{"compound": "*Ta(C₂H₄)Cl₄ → *TaCl₄ + *C₂H₄ on the Al-terminated (110) facet of Al₃Ta", "method": "harmonic transition-state theory on RPBE//rev-vdW-DF2", "log10 kf(200 °C) in s⁻¹": 7.4, "log10 kf(300 °C) in s⁻¹": 8.5, "log10 kf(400 °C) in s⁻¹": 9.3}
{"compound": "the reaction Ru(C6H6)(chd)* → Ru(cyclo[CH2CHCHCHCHCH])(C6H6)* + H* on Ru(10-15)", "system": "chd: 1,3-cyclohexadiene", "method": "harmonic transition-state theory on rev-vdW-DF2", "remark": "this method missed its lab check on barriers; DFT didn't follow the whole path", "log10 kf(200 °C) in s⁻¹": 8.7, "log10 kf(300 °C) in s⁻¹": 9.4, "log10 kf(400 °C) in s⁻¹": 9.9, "log₁₀(k_−1/s⁻¹), reverse step, per site with θ = 1 for each reacting adsorbate, T = 300 °C": -9.1, "log10 of the reactive uptake coefficient per gas-surface collision at T = 300 °C": 0.0}
{"compound": "H-transfer step from adsorbed CHCHC(O)CHCHC to the Mo(110) surface, CHCHC(O)CHCHC* → CCHCHC(O)CHC* + H*", "method": "harmonic transition-state theory on rev-vdW-DF2", "remark": "this method missed its lab check on barriers", "log10 kf(200 °C) in s⁻¹": 6.7, "log10 kf(300 °C) in s⁻¹": 7.9, "log10 kf(400 °C) in s⁻¹": 8.7, "log₁₀(k_−1/s⁻¹), reverse step, per site with θ = 1 for each reacting adsorbate, T = 300 °C": 5.2}
{"compound": "N(CH₃)₂ ligand loss, Al(N(CH₃)₂)Cl₂* → AlCl₂* + N(CH₃)₂*, on the Al/Ir-terminated (110) face of IrAl", "method": "harmonic transition-state theory on rev-vdW-DF2", "remark": "this method missed its lab check on barriers", "log10 kf(200 °C) in s⁻¹": 3.7, "log10 kf(300 °C) in s⁻¹": 5.3, "log10 kf(400 °C) in s⁻¹": 6.4, "log₁₀(k_−1/s⁻¹), reverse step, per site with θ = 1 for each reacting adsorbate, T = 300 °C": 8.1, "log10 of the reactive uptake coefficient per gas-surface collision at T = 300 °C": 0.0}
{"compound": "reaction Ni(tmeda)Cl2* + Al* → Ni(tmeda)Cl* + AlCl* on Al/Ni-terminated NiAl(110)", "system": "tmeda: tetramethylethylenediamine", "method": "harmonic transition-state theory on RPBE//rev-vdW-DF2", "base-10 logarithm of the per-site forward rate constant in s⁻¹ at 200 °C and unit coverages": 12.5, "base-10 logarithm of the per-site forward rate constant in s⁻¹ at 300 °C and unit coverages": 12.5, "base-10 logarithm of the per-site forward rate constant in s⁻¹ at 400 °C and unit coverages": 12.5, "log₁₀(k_−1/s⁻¹), reverse step, per site with θ = 1 for each reacting adsorbate, T = 300 °C": -4.6}
{"compound": "conversion of adsorbed RhF₆ and adsorbed boron into adsorbed RhF₅ and adsorbed BF on Rh(111)", "method": "harmonic transition-state theory on r2SCAN+rVV10//rev-vdW-DF2", "remark": "the same calculation in rev-vdW-DF2 missed its lab check on barriers; the energy of spin polarization is rev-vdW-DF2's; the slab's lower magnetic state isn't used", "base-10 logarithm of the per-site forward rate constant in s⁻¹ at 200 °C and unit coverages": 7.4, "base-10 logarithm of the per-site forward rate constant in s⁻¹ at 300 °C and unit coverages": 8.3, "base-10 logarithm of the per-site forward rate constant in s⁻¹ at 400 °C and unit coverages": 8.9, "log₁₀(k_−1/s⁻¹), reverse step, per site with θ = 1 for each reacting adsorbate, T = 300 °C": -22.0}
{"compound": "dissociation of adsorbed AlH₂Cl into AlH₂* and Cl* on Al-terminated Al₃Ti(110)", "method": "harmonic transition-state theory on optB88-vdW//rev-vdW-DF2", "remark": "the same calculation in rev-vdW-DF2 missed its lab check on barriers", "log10 kf(200 °C) in s⁻¹": 9.6, "log10 kf(300 °C) in s⁻¹": 10.2, "log10 kf(400 °C) in s⁻¹": 10.6, "log₁₀(k_−1/s⁻¹), reverse step, per site with θ = 1 for each reacting adsorbate, T = 300 °C": 12.3, "log10 of the reactive uptake coefficient per gas-surface collision at T = 300 °C": 0.0}
{"compound": "reaction Ir(acac)(CO)2* → Ir(CH3C(O)CC(CH3)O)(CO)2* + H* on Ir(211)", "system": "acac: acetylacetonate", "method": "harmonic transition-state theory on r2SCAN+rVV10//rev-vdW-DF2", "remark": "the same calculation in rev-vdW-DF2 missed its lab check on barriers", "log10 kf(200 °C) in s⁻¹": 3.5, "log10 kf(300 °C) in s⁻¹": 5.3, "log10 kf(400 °C) in s⁻¹": 6.6, "log₁₀(k_−1/s⁻¹), reverse step, per site with θ = 1 for each reacting adsorbate, T = 300 °C": 0.2, "log10 of the reactive uptake coefficient per gas-surface collision at T = 300 °C": 0.0}